Task: estimate the r2SCAN ΔSCF on r2SCAN+rVV10 geometries result for an O atom (in CH3O3S; bonded to S; one of 2 alike) of reacted MeSO3H (split into CH3O3S (on Si) and H (on N)) on amorphous Si3N4 with 4.3 NH2 and 4.3 NH per nm² (coverage 0.86 per nm²) (remark: not checked against measurements; one small patch, and a learned potential made the glass; the surface is metastable, as it has a lower form; other products may be lower).
Answer: O 1s binding energy minus that of O bonded to S in gaseous CH3SO3H -1.80 eV, initial-state part of the O 1s shift (relative to O bonded to S in gaseous MeSO3H) -0.59 eV and final-state (screening) part of the O 1s shift (relative to O bonded to S in gaseous MeSO3H) -1.21 eV

Task: estimate the HSE06 at r2SCAN's lattice result for Ti(Hf)–H(i) in zircon-type HfSiO4 (charge +1, C1 symmetry).
Answer: H-O bond distance at the defect site 0.983 Å and H...O separation between the hydrogen of the defect and the closest acceptor it points towards 2.022 Å

Q: What does ωB97X-D3(BJ) give for gaseous Hf(NMe2)(OH)⁻ (doublet, anion of: (dimethylamido)(hydroxo)hafnium)?
A: The stockholder (Hirshfeld) charge on Hf is -0.25 e, the dimethylamido ligand charge (Hirshfeld) is -0.41 e, the OH group charge (Hirshfeld) is -0.35 e, the Hirshfeld spin population on the Hf atom is 0.97, the integrated spin density on the dimethylamido moiety (Hirshfeld partitioning) is 0.03 and the integrated spin density on the OH ligand (Hirshfeld partitioning) is 0.01.

Q: What does HSE06 (relaxed in HSE06) give for a-Ga-Zn-O (Ga:Zn = 5:1) containing an H_i defect (174-atom sample no. 7, Fermi level at the conduction band minimum, against ½H2) (remark: a learned potential made the glass; not checked against measurements; includes a lasting rearrangement of the glass)?
A: The formation energy at the energetically preferred site for a hydroxyl beside a pair of trapped electrons, net charge -1 is 0.05 eV.

Task: estimate the rev-vdW-DF2 result for the reaction CH3OH* → CH3O* + H* on Al-terminated Al3Ti(110).
Answer: dTS(O-H), breaking bond 1.32 Å, TS imaginary mode frequency with a frozen slab (absolute value) 1280 1/cm, net charge on the adsorbate at the saddle point (Bader partitioning) -0.91 e and ΔZPE‡ (forward) -0.20 eV

Q: What does ωB97M-V//ωB97X-D3(BJ) give for gaseous SiMe2(OSiH3) (name: dimethyl(siloxo)silicon)?
A: The proportion of Si 3p character in the vertically ionised molecular orbital is 55 %, the proportion of Si 3s character in the vertically ionised molecular orbital is 14 %, the proportion of O 2p character in the vertically ionised molecular orbital is 8 %, the proportion of C 2p character in the vertically ionised molecular orbital is 8 %, the proportion of H 1s character in the vertically ionised molecular orbital is 8 % and the ionized-orbital character not attributable to occupied free-atom shells (vertical ionization) is 5 %.

Task: estimate the LAK on r2SCAN geometries result for an In atom (with a share of the trapped electrons; neighbours O at 2.08, 2.26, 2.27 and 2.49 Å; nearest metal Ga at 2.61 Å; 1.78 Å from the defect) at an O vacancy (charge 0; the missing O was bonded to 1 In, 1 Ga and 1 Zn; nearest metals Ga at 1.5 Å, Zn at 1.8 Å, In at 1.8 Å, In at 3.4 Å and Zn at 3.4 Å) in amorphous InGaZnO4 quenched at 3 K/ps (remark: such values missed their lab check, which had only other elements; a learned potential made the glass).
Answer: ¹¹⁵In NQCC (C_Q) -418 MHz and quadrupolar asymmetry 0.66

Q: What does HISS give for near-interface trivalent silicon (two Si back bonds, one O back bond), HfO2/SiO2 bilayer on Si(001) (0.5 Å into the Si from interface 4, the lower (001) face of Si against SiO2, total charge 0, reaction: Si-H + H′2 → Si-H′ + HH′) (remark: one path at one site in one model; the same calculation in HSE06 missed its lab check)?
A: The Ea,rev is 2.45 eV.

Q: What does r2SCAN with HSE06 band edges give for a Zn(Al) center in Al7BN8 (Cm, monoclinic) (an ordered alloy, on the 4b site with 4 N neighbours at a mean 1.90 Å) (remark: the host's gap may be too narrow; this method missed its lab check)?
A: The ε(−/2+) − Ev is 1.19 eV and the Ec − ε(−/2+) is 3.90 eV.

Q: What does rev-vdW-DF2//r2SCAN+rVV10 give for the etch step (*Si)3Si• + XeF2(g) → (*Si)3SiF + XeF(g) (the dangling bond taking F from XeF2) on (111) surface of silicon with every outermost atom terminated by a single hydrogen atom (1.15 nm² cell) (remark: not checked against measurements; other bonds change too)?
A: The adsorbed product complex energy with respect to the isolated reactants is -5.59 eV.

Task: estimate the ωB97M-V//r2SCAN+rVV10 result for the reaction Hf(CH3)* + F* + Al(CH3)3(g) → Hf(CH3)2* + AlF(CH3)2(g) at the added Hf atom (originally bonded to 6 F) on HfF4(100) plus one HfF4 unit (1.52 nm² cell) (remark: not checked against measurements).
Answer: ligand uptake energy (negative = exothermic) 0.25 eV

Task: estimate the PBE0-D3(BJ)/SMD//B3LYP-D4 with no outer waters result for the aqueous conversion of [Cu(SO4)(H2O)5] (octahedral, doublet, ligand bound by 1 sulfuryl O) to [Cu(SO4)(H2O)4] (square pyramidal, doublet, ligand bound by 1 sulfuryl O) (balanced by liquid water; ligand, in any protonation state: sulfate) (remark: not checked against measurements).
Answer: standard free energy change ΔG° at 25 °C -6.2 kJ/mol

Task: estimate the r2SCAN + T-matrix and Boltzmann transport result for a C(In) center in cubic InP (F-43m, cubic) (charge +1, no free-carrier scattering, 1e20 defects/cm³, 300 K, relaxation-time approximation) (remark: this method missed its lab check on dopants that give free carriers; the defect's scattering is probably a little low).
Answer: upper cutoff frequency for 50% of the cumulative phonon thermal conductivity 1.1 THz and phonon mean free path (MFP) at which cumulative κ reaches 50% of the total 510 nm

Task: estimate the a collision-limit estimate on CCSD(T)//PBE0-D3(BJ) result for the gas-phase reaction MoCp(CO)2(NO) → Mo(CO)2(NO) + Cp (remark: not checked against measurements; a large T1 diagnostic; the program warned about an electronic state).
Answer: upper-limit estimate of log10(k∞ / s⁻¹) at T = 200 °C -38.5, upper-limit estimate of log10(k∞ / s⁻¹) at T = 300 °C -28.1 and upper-limit estimate of log10(k∞ / s⁻¹) at T = 400 °C -20.8

Task: estimate the rev-vdW-DF2 result for CH3CH* → CH2CH* + H* on the Si-terminated NbSi2(10-12) surface (remark: not checked against measurements).
Answer: ΔrE for separately adsorbed species -0.06 eV

Q: What does BEEF-vdW on rescaled rev-vdW-DF2 geometries give for atomic O on the Al-terminated γ-TiAl(110) surface (indices of the four-atom cell, 1.5 O atoms/nm², most stable site) (remark: the same calculation in rev-vdW-DF2 missed its lab check on pure metals)?
A: The energy change on adsorbing one oxygen atom from gaseous H2O, leaving H2 in the gas phase (negative if energy is released) is -1.85 eV.

Task: estimate the rev-vdW-DF2//r2SCAN+rVV10 result for the reaction HfCl4 → HfCl3* + Cl* at a full inhibitor layer of butylamine (bound by BuNH2 → C4H10N* + ½ H2; 2.5 per nm²), less one molecule per cell, on bare Ru(0001) (1.57 nm² cell) (remark: not checked against measurements).
Answer: energy of the transition state with respect to the separated reactants -2.39 eV, activation energy Ea referenced to the adsorbed state 0.15 eV, shift of the transition-state energy by the inhibitor, inhibited less uninhibited surface, each at its best site -0.07 eV and ΔE, separated reactants → adsorbed products -2.47 eV

Q: What does r2SCAN give for a Zn atom (bonded to 4 O at 1.93 to 2.00 Å) in amorphous InGaZnO_x (In/Ga/Zn molar ratio 3/1/2) (defect-free, quenched sample 5) (remark: such values missed their lab check; a learned potential made the glass)?
A: The zinc-67 quadrupolar coupling C_Q is 15.9 MHz and the quadrupolar asymmetry is 0.72.

Q: What does PBEsol give for charge-compensated wurtzite GaN with 2.08% of the cation sites and 2.08% of the N sites vacant (stress-free, Ga47N47 cell, single domain) (remark: not checked against measurements; the gap is narrow, which makes responses unsure)?
A: The piezoelectric charge constant d33 is 2.9 pm/V, the piezoelectric charge constant d31 is -1.7 pm/V, the piezoelectric charge constant d15 is -3.7 pm/V and the film piezoelectric modulus d33,f under substrate clamping, along c is 2.08 pm/V.

Task: estimate the scalar-relativistic r2SCAN result for an isolated neutral S–Pt atom pair (lowest electronic state found, the interaction energy over the bare nuclei's repulsion) (remark: not checked against measurements; lacks spin-orbit coupling, which matters here).
Answer: screening function φ(1 Å) 0.00707, screening function φ(1.1 Å) 0.00469, screening function φ(1.2 Å) 0.00305, screening function φ(1.3 Å) 0.00190, screening function φ(1.4 Å) 0.00109 and screening function φ(1.5 Å) 0.000507

Q: What does HSE06//r2SCAN+rVV10 give for the removal of one surface atom as MgF2(g) on fluorinated MgO (111) facet (13.1 bridging F/nm² before exchange) that has lost 2.2 O/nm² and gained 2 F for every O lost (0.92 nm² cell) (remark: not checked against measurements; a rebuilt layer, which a real surface needn't reach; an upper bound)?
A: The energy of removal at the most favourable site found, using surface ligands where any are needed is 3.09 eV.

Task: estimate the r2SCAN ΔSCF on r2SCAN+rVV10 geometries result for an N atom (in a molecule with no bond to the surface; bonded to 3 C; accepting an H bond from O) of intact adsorbed NMe3 on amorphous SiO2 with a surface OH density of 4.1 nm⁻² (coverage 0.69 per nm²) (remark: not checked against measurements; one small patch, and a learned potential made the glass; the surface is metastable, as it has a lower form; at best metastable, as a reacted form is lower).
Answer: core-level N 1s binding-energy shift (relative to N bonded to 3 C in gaseous NMe3) 1.15 eV, initial-state part of the N 1s shift (relative to N bonded to 3 C in gaseous NMe3) 1.97 eV and final-state (screening) part of the N 1s shift (relative to N bonded to 3 C in gaseous NMe3) -0.82 eV

Task: estimate the PBE0-D3(BJ) result for the gas-phase reaction MgF → Mg + F (remark: not checked against measurements).
Answer: bond dissociation energy at 298 K (as an enthalpy) 429.4 kJ/mol and reaction entropy at 298 K and 1 bar 86 J/(mol K)

Q: What does LAK on r2SCAN geometries give for P42/mnm SnO2 containing 8.6×10²⁰ Ta atoms/cm³ in place of 3.12% of the Sn atoms (periodic array of neutral dopants, at the undoped r2SCAN lattice, no spin-orbit coupling) (remark: the same calculation in HSE06 missed its lab check)?
A: The c-axis electron conductivity mass of the pristine host under equivalent rigid-band n-type doping is 0.335 m_0 and the optical effective mass perpendicular to the c axis (undoped host, rigid bands, same electron concentration) is 0.409 m_0.